DFT results

| formula | space group | system | method | remark | result |
|---|---|---|---|---|---|
| amorphous InGaZnO4 (cooled at 270 K/ps) | - | O atom (bonded to 1 In, 1 Ga and 2 Zn at 1.89 to 2.37 Å), defect-free, quenched sample 5 | LAK on r2SCAN geometries | such values missed their lab check; a learned potential made the glass; the sign means little, as η is near 1 | ¹⁷O quadrupole coupling constant (C_Q) -1.52 MHz |
| Ru(0001) (clean surface) | - | reaction HfCp(NMe2)3 → C11H22HfN3* + H* (by C-H scission; HfCp(NMe2)3 = (cyclopentadienyl)tris(dimethylamido)hafnium) at a full inhibitor layer of methanesulfonic acid (bound by MeSO3H → CH3SO3* + ½ H2; 5.7 per nm²), less one molecule per cell,, 1.57 nm² surface unit cell | r2SCAN+rVV10 | the inhibitors move aside, over an unknown barrier | transition-state Bader charge of the reacting C atom 0.60 e; transition-state Bader charge of the reacting H atom -0.14 e |
| a-Ta2O5 (4.7 OH/nm²) | - | MoO2Cl2 adsorbed, 1.27 nm² surface unit cell | rev-vdW-DF2//r2SCAN+rVV10 | not checked against measurements; includes a surface proton's move; one patch of a glass that a learned potential made; the slab has a lower form | adsorption energy for molecular (undissociated) adsorption, negative if favorable -1.54 eV |
| Pd2Al3 | No. 164 | D513 structure, in tension along [0001], other stresses relaxed | r2SCAN | - | lateral strain ε_lat normal to the plane containing the load axis and [2-1-10] at 15% longitudinal tensile strain -3.9 %; lateral strain ε_lat normal to the plane containing the load axis and [2-1-10] at 17.5% longitudinal tensile strain -4.6 %; lateral strain ε_lat normal to the plane containing the load axis and [2-1-10] at 20% longitudinal tensile strain -5.3 %; lateral strain ε_lat normal to the plane containing the load axis and [2-1-10] at 22.5% longitudinal tensile strain -5.9 % |
| electron-attachment-induced C2H4 loss from gas-phase GaH3(C2H4) giving GaH3⁻ | - | - | ωB97M-V//ωB97X-D3(BJ) | not checked against measurements | thermochemical onset at 0 K 0.09 eV |
| gas-phase ion-pair formation e⁻ + AlMe(iPr) → AlMe⁺ + iPr⁻ + e⁻ | - | - | B2GP-PLYP-D3(BJ)//ωB97X-D3(BJ) | not checked against measurements | thermochemical onset at 0 K 9.44 eV |
| one Ta atom on suspended single-layer 1T-ZrS2 with a closest-spaced pair of V_S, one per face | - | at the highest point of the minimum-energy path through the sheet | r2SCAN+rVV10 | - | distance of the atom from the monolayer mid-plane 1.44 Å; electrons lost by Ta according to Bader charge analysis 1.00 e; Hirshfeld magnetic moment of Ta 0.70 μB; total spin magnetic moment 1 μB; minimum Ta–S distance 2.30 Å; minimum Ta–Zr distance 2.85 Å |
| N_O defect in a-In-Ga-Zn-O with a cation ratio of In:Ga:Zn = 3:2:1 | - | O site with bonds of 1.91 Å to Ga, 2.17 and 2.21 Å to In and 2.24 Å to Zn before substitution | HSE06 | a learned potential made the glass; not checked against measurements, and a related check on crystals missed; one site in one model | reaction energy for filling the oxygen vacancy with ½N2 (charge state 0 → -1, Fermi level at the CBM, negative if favorable) 0.06 eV; reaction energy for filling the oxygen vacancy with ½N2 (charge state +2 → -1, Fermi level at the CBM, negative if favorable) 0.89 eV |